Calculated properties

amorphous indium gallium oxide with an atomic In:Ga ratio of 1:2, In atom (neighbours O at 2.04, 2.07, 2.14, 2.18 and 2.38 Å; nearest metal Ga at 2.91 Å; 3.25 Å from the defect) at an O vacancy (charge +2; the missing O was bonded to 1 In and 2 Ga; nearest metals Ga at 2.1 Å, Ga at 2.4 Å, Ga at 2.8 Å, In at 3.2 Å and Ga at 3.4 Å) by LAK ΔSCF on r2SCAN geometries (remark: not checked against measurements; a learned potential made the glass; includes a lasting rearrangement of the glass; without the cell's charged background, about 0.2 eV higher per unit of positive charge) → In 3d core-level binding energy shift relative to the In average in the defect-free film 0.40 eV
amorphous In-Zn oxide (In:Zn = 5:1), In atom (with a share of the trapped electrons; neighbours O at 2.04, 2.13, 2.16 and 2.38 Å; nearest metal In at 2.83 Å; 2.45 Å from the defect) at interstitial H (charge -1; as a hydroxyl; nearest metals In at 2.4 Å, Zn at 2.5 Å, In at 2.7 Å, In at 2.9 Å and In at 2.9 Å) by r2SCAN ΔSCF (remark: not checked against measurements; a learned potential made the glass; it may ionize in a larger cell; metals trap two of the electrons, and in HSE06 such forms are almost never as stable as charge +1; without the cell's charged background, about 0.2 eV higher per unit of positive charge) → In 3d core-level binding energy shift relative to the In average in the defect-free film -0.47 eV